DFT results

Formula & System & Method & Remark & Result \\
\hline
bare, unpassivated (110) GaAs & O atom (bonded to O, and to 2 Ga of the surface) of intact adsorbed O2, surface coverage 0.74 nm⁻² & r2SCAN on r2SCAN+rVV10 geometries & a bond of the surface opens & initial-state Bader charge of O (no core hole) -0.74 e \\
InN (indium nitride) & lanthanum dopant on an indium site (La$_\text{In}$), neutral, defect concentration 1 × 10²⁰ cm⁻³ & r2SCAN + T-matrix and Boltzmann transport & this method missed its lab check & mode-averaged phonon-defect scattering rate at ν = 0.5 THz 0.052 ns⁻¹; mode-averaged phonon-defect scattering rate at ν = 1 THz 0.93 ns⁻¹; mode-averaged phonon-defect scattering rate at ν = 1.5 THz 7.3 ns⁻¹; mode-averaged phonon-defect scattering rate at ν = 2 THz 63 ns⁻¹; mode-averaged phonon-defect scattering rate at ν = 3 THz 35 ns⁻¹; mode-averaged phonon-defect scattering rate at ν = 4 THz 14 ns⁻¹ \\
reaction intermediate of AlF$_3$ + SnCl$_4$ → AlClF$_2$ + SnCl$_3$F (ligand exchange, gas phase) & singlet, with both the reactant and the product bonds & r2SCAN-D4//ωB97X-D3(BJ) & not checked against measurements & enthalpy relative to the separated reactants at 298 K -77.3 kJ mol⁻¹ \\
the reaction SiH3N(CH3)2* → N(CH3)2* + SiH3* on Ni/Si-terminated NiSi(111) precovered with 1.9 (Cp) per nm² & 1.54 nm² cell & harmonic transition-state theory on RPBE//rev-vdW-DF2 & an adsorbed state may be short-lived; a lower path, on which other bonds change too, may exist; may be too fast, as any rise to the separated fragments isn't counted; the reactant is unbound in this method, so this means little & decadic logarithm of the forward rate coefficient in s⁻¹ at 200 °C 6.2; decadic logarithm of the forward rate coefficient in s⁻¹ at 300 °C 7.2; decadic logarithm of the forward rate coefficient in s⁻¹ at 400 °C 7.9 \\